| Formula | Space group | Case | Functional | Configuration coordinate displacement ΔQ for the +1/0 transition [amu^½ Å] | Largest single-atom relaxation between charge states +1 and 0 [angstrom] |
|---|---|---|---|---|---|
| diamond cubic Si | Fd-3m | Bi on Si's site next to interstitial C, net spin 0 μB at charge +1 and 1 μB at charge 0, in a metastable form at charge 0 | HISS | 1.62 | 0.25 |